Simulation summary

formula & system & theory & remark & ¹⁷O QCC (C_Q) [MHz] \\
\hline
reduced-density amorphous InGaZnO$_{4}$ (ρ = 5.24 g cm⁻³) & O atom (bonded to 1 In and 2 Ga; 2.52 Å from the defect) at an O vacancy holding one H (charge -1; as H on metal; the missing O was bonded to 2 Ga and 1 Zn; nearest metals Ga at 1.4 Å, Ga at 1.4 Å, Zn at 1.9 Å, Ga at 3.8 Å and In at 3.8 Å) & LAK on r2SCAN geometries & such values missed their lab check; a learned potential made the glass; metals trap two of the electrons, and in HSE06 such forms are almost never as stable as charge +1 & 4.55 \\